DFT results

## excess argon atom in a-WSi2, mean over cells, at the highest saddle of the easiest endless path
DFT (r2SCAN) results
remark: a learned potential made the glass
r_min from Ar to the host: 2.50 Å
CN of Ar: 4.3

## excess argon atom in a-MoN, mean over cells, at the most stable site
DFT (r2SCAN) results
remark: a most stable site has a host atom moved to another place, and a lower one may have been missed; a learned potential made the glass
r_min from Ar to the host: 2.64 Å
CN of Ar: 12.7